- germanium dangling bond with three oxygen neighbors close to the interface of nitrided GeO2 with Ge(001), 5.1 Å into the amorphous GeO2 from interface 1, total charge 0, reaction: Ge• + H2 → Ge-H + H: LC-ωPBE (remark: one path at one site in one model; a doubtful saddle; no saddle lies above both ends; not checked against measurements) ETS − EIS 0.83 eV
- gas-phase reaction Rh(acac)(cod) → Rh(cyclo[CH2CH2CHCHCH2CHCHCH])(acac) + H, acac: acetylacetonate, cod: 1,5-cyclooctadiene: a collision-limit estimate on r2SCAN-D4//PBE0-D3(BJ) with Lindemann falloff (remark: not checked against measurements) log10 of the upper-bound rate coefficient in s⁻¹ (300 °C, 100 Pa N2 buffer gas) -14.4
- alpha-quartz silicon(IV) oxide (space group No. 154), hydrogen interstitial paired with an arsenic dopant on a silicon site, charge 0, C1 symmetry, atom: the defect's H, with 1 O as neighbours: r²SCAN on-site force constant along the stiffest axis (all other atoms fixed) 44.7 eV/Å², self-force constant along the middle principal axis with the rest of the lattice frozen 2.93 eV/Å², on-site force constant along the softest direction (all other atoms fixed) 1.53 eV/Å², decrease in harmonic zero-point energy on replacing hydrogen with deuterium 88 meV
- atomic Rh adsorbed on Rh(111) precovered with 7.9 CO per nm², 1.01 nm² cell: optB88-vdW//rev-vdW-DF2 (remark: the same calculation in rev-vdW-DF2 missed its lab check on clean surfaces) E_form relative to bulk Rh 1.42 eV, adsorption energy penalty vs. the clean surface (positive = weaker binding) -0.05 eV
- a-InZnO (In:Zn = 1:2), Zn atom (neighbours O at 1.97, 1.97, 1.99 and 2.01 Å; nearest metal Zn at 2.75 Å; 2.27 Å from the defect) at interstitial H (charge 0; as H on metal; nearest metals Zn at 1.7 Å, In at 2.0 Å, Zn at 2.3 Å, In at 2.8 Å and In at 2.9 Å): r²SCAN (remark: a learned potential made the glass; the structure isn't a minimum in HSE06; this form is never the stable one in HSE06) s-orbital spin population in the atom's PAW sphere -0.002 electrons, on-site p spin magnetisation within the PAW radius -0.003 electrons, atomic d spin population ρd within the PAW radius 0.006 electrons
- a-InGaO (In:Ga = 1:1), O atom (bonded to 1 In and 2 Ga; 2.94 Å from the defect) at an O vacancy holding two H (charge 0; as two H on metals; the missing O was bonded to 1 In and 2 Ga; nearest metals Ga at 1.8 Å, In at 2.1 Å, Ga at 2.9 Å, Ga at 3.0 Å and Ga at 3.3 Å): LAK on r2SCAN geometries (remark: such values missed their lab check; a learned potential made the glass; includes a lasting rearrangement of the glass) ¹⁷O quadrupole coupling constant (C_Q) -3.74 MHz
- gaseous RhH(EtCp)Cl: ωB97X-D3(BJ) dipole moment 6.18 D
- vacancy-compensated Dy-doped Pca2₁ HfO2, Dy on 12.5% of cation sites and vacancies on 3.12% of O sites, unstressed, one Hf28Dy4O62 SQS, uniform polarization inversion, SA-type oxygen displacement across the cation planes, Pbcm structure on the path: PBEsol (remark: not checked against measurements) activation barrier for ferroelectric switching 175.9 meV per formula unit, energy difference between the reversed and initial states at fixed dopant positions 21.9 meV per formula unit, Ps along c (ΔP/2) 69.5 μC/cm²
- cubic diindium trioxide, indium vacancy paired with a magnesium dopant on an indium site, charge 0, spin 1, on the In site with 6 O at a mean 2.18 Å and the In site with 6 O at a mean 2.19 Å, about C1 symmetry, nucleus: O with 3 In at 2.07 to 2.15 Å, 2.82 Å from the atom with the most spin: PBEsol on HSE06 geometries ¹⁷O Fermi contact term -3.29 MHz, b(¹⁷O) in A∥ = a + 2b -5.22 MHz, ¹⁷O quadrupolar coupling constant CQ 5.09 MHz, atomic spin population (Voronoi partitioning) 0.066 electrons
- amorphous InGaZnO4 quenched at 3 K/ps, In atom (bonded to 6 O; 3.94 Å from the defect) at an O vacancy holding one H (charge +1; as H on metal; the missing O was bonded to 1 Ga and 2 Zn; nearest metals Ga at 1.5 Å, Zn at 2.0 Å, Zn at 2.6 Å, Ga at 2.9 Å and Ga at 2.9 Å): HSE06 on r2SCAN geometries (remark: such values missed their lab check, which had only other elements; a learned potential made the glass; includes a lasting rearrangement of the glass) ¹¹⁵In quadrupolar coupling constant C_Q -267 MHz
- otherwise H-terminated Si(001)-(2×1), reaction Cl* + H* → HCl(g) (recombinative desorption; both atoms leave one Si atom) with both atoms from the first of two neighbouring top atoms that aren't dimerised (SiH-Cl and GeH-H), A = 2.36 nm² per surface cell: r2SCAN+rVV10 zero-point energy correction to the activation energy -0.12 eV, zero-point correction to ΔE_rxn, to the separated products -0.08 eV
- bare TiN(100), reaction Ru(PhEt)(Et-chd) → Ru(PhEt)* + Et-chd* (Ru(PhEt)(Et-chd) = (1-ethyl-1,4-cyclohexadiene)(ethylbenzene)ruthenium) at a full inhibitor layer of pyridine (bound by pyridine → C5H4N* + ½ H2; 4.5 per nm²), 1.78 nm² cell, gas at 10 Pa: transition-state theory on r2SCAN+rVV10 (remark: not checked against measurements; a structure isn't fully relaxed; a surface atom is drawn up, over an unknown barrier; from a constrained structure, not a true saddle; its electronic state is in doubt; with estimated vibrations) log10(A / s⁻¹) for the reaction from the adsorbed state at 250 °C 13.9, log10 k_fwd (k_fwd in s⁻¹, adsorbed reactant) at 250 °C -53.0
- Ge(001)-2x1:H, reaction H* + H* → H2(g) (recombinative desorption) at the two atoms of one dimer (Ge-H and Sn-H), A = 2.56 nm² per surface cell: transition-state theory on RPBE//r2SCAN+rVV10 (remark: r2SCAN+rVV10 missed its lab check on barriers; a higher saddle may lie on the way; the surface rearranged as it relaxed) base-10 logarithm of the barrier-crossing rate constant in s⁻¹ at 300 °C 0.0, base-10 logarithm of the barrier-crossing rate constant in s⁻¹ at 400 °C 2.0, base-10 logarithm of the barrier-crossing rate constant in s⁻¹ at 500 °C 3.5
- oxygen vacancy (V_O) close to the interface between amorphous Al2O3 and amorphous SiO2, a-SiO2 side, 4.7 Å from interface 1, site with 2 Si nearest neighbors: HSE06 (remark: one site in one model; this method missed its lab check) thermodynamic charge-state transition energy (+2/0) measured from the valence band top of amorphous Al2O3 2.18 eV, trap depth below the conduction band of amorphous Al2O3, +2/0 transition 3.26 eV, thermodynamic charge-state transition energy (+2/0) measured from the valence band top of amorphous SiO2 2.69 eV, trap depth below the conduction band of amorphous SiO2, +2/0 transition 4.78 eV
- reaction of F⁻(aq) with the low-k SiOCH model cluster SiF3-CH3 that breaks the Si–C bond, with 4 extra explicit water molecules and 1 M etchant, via an associative route: B3LYP-D4/C-PCM (remark: this method missed its lab check) free energy rise between the two structures that determine the ωB97M-V barrier (25 °C) 137.3 kJ mol⁻¹
- isolated neutral Mg–S atom pair, lowest state found, impact parameter b = 0, vs. Ecm: scalar-relativistic PBE0 (remark: not checked against measurements) closest-approach distance at 1000 eV 0.3878 angstrom, closest-approach distance at 3000 eV 0.2364 angstrom
- MoHfP (space group No. 189), r2SCAN-relaxed structure: LAK + Boltzmann transport with a constant relaxation time (remark: the same calculation in r2SCAN missed its lab check on Hall coefficients for a constant mean free path; the mean Hall coefficient's sign depends on the scattering that is assumed; so anisotropic that a polycrystal's value can lie far from the mean) normal Hall coefficient at 295 K (low field along a, negative for n-type conduction) 1.99 ×10⁻¹⁰ m³/C, low-field ordinary Hall coefficient RH at 295 K for B ∥ c -10.4 ×10⁻¹⁰ m³/C, direction-averaged ordinary low-field Hall coefficient RH at 295 K (negative for electrons) -2.15 ×10⁻¹⁰ m³/C
- monoclinic P21/c HfO2 doped with 25% Ge on the cation sites, zero external stress, random alloy modelled by one Hf24Ge8O64 SQS: HSE06 (remark: not checked against measurements; the monoclinic phase is strongly distorted) shortest pseudocubic lattice parameter 5.000 angstrom, middle pseudocubic lattice parameter 5.024 angstrom, longest pseudocubic lattice parameter 5.368 angstrom
- OH- and NH-terminated β-Si3N4(0001) (6.0 OH/nm², 6.0 NH/nm²), reaction O-[C3H9Si]* + Hf(NMe2)4 → O-Hf(NMe2)3* + [C3H9Si]NMe2 (Hf(NMe2)4 = tetrakis(dimethylamido)hafnium) at a full inhibitor layer of (dimethylamino)trimethylsilane (bound by SiMe3(NMe2) + H* → SiC3H9* + C2H7N; 2.0 per nm²), less one molecule per cell,, A = 1.50 nm² per cell: optB88-vdW//r2SCAN+rVV10 (remark: not checked against measurements; the slab has a lower form) energy of the adsorbed products relative to the separated reactants -1.41 eV
- aqueous equilibrium [Fe(CN)4(H2O)2]²⁻ + CN⁻ ⇌ [Fe(CN)5(H2O)]³⁻ + H2O, ligand, in any protonation state: cyanide: PBE0-D3(BJ)/SMD//B3LYP-D4 with 12 explicit outer waters (remark: the same calculation in ωB97M-V/SMD missed its lab check; the method's mean absolute error on like measurements is 2.2 log units; a species may have a lower form) lg K for complex formation at 25 °C 10.8
- exchange reaction H4SiO4 + [B(OH)4]⁻ ⇌ H2O + [B(H3SiO4)(OH)3]⁻ in aq. solution, ligand, in any protonation state: silicate: DLPNO-CCSD(T)/CBS//B3LYP-D4 plus ωB97M-V/SMD solvation with no outer waters (remark: not checked against measurements, and ωB97M-V/SMD's mean absolute error on binding constants is 8.1 log units) logarithm of the equilibrium constant (log_10 K) at 25 °C 2.2
- copper (space group No. 225), foreign Ru atom on the (100) crystal face, Ru adatom at the step of unreconstructed vicinal (9 -1 1), 11.4 Å wide terraces, one Ru every 7.6 Å along the [011] step direction: PBEsol z − z(unrelaxed step edge) -0.12 angstrom, lateral distance from the unrelaxed step edge (positive towards the lower terrace) 2.45 angstrom, shortest Ru-Cu interatomic distance 2.43 angstrom
- bare Ru(0001), reaction Ru(EtCp)2 → C14H17Ru* + H* (by C-H scission; Ru(EtCp)2 = bis(ethylcyclopentadienyl)ruthenium) at a full inhibitor layer of pivalic acid (bound by tBuCOOH → C5H9O2* + ½ H2; 3.8 per nm²), 1.57 nm² cell, gas at 10 Pa: transition-state theory on r2SCAN+rVV10 (remark: not checked against measurements; an unconfirmed saddle; assumes that the H is carried off; the inhibitors move aside, over an unknown barrier; with estimated vibrations) log10 of the site-normalised net rate (s⁻¹) at 150 °C, parallel reactions not considered -3.1, log10 of the site-normalised net rate (s⁻¹) at 250 °C, parallel reactions not considered -2.9, log10 of the site-normalised net rate (s⁻¹) at 350 °C, parallel reactions not considered -2.6
- CH3CHCHC(CH3)O adsorbed on Mo(110): detailed balance with unit sticking on RPBE//rev-vdW-DF2 (remark: the same calculation in rev-vdW-DF2 missed its lab check on binding energies) log10 of the rate constant for desorption in s⁻¹ at 200 °C 5.7, log10 of the rate constant for desorption in s⁻¹ at 300 °C 8.1, log10 of the rate constant for desorption in s⁻¹ at 400 °C 9.8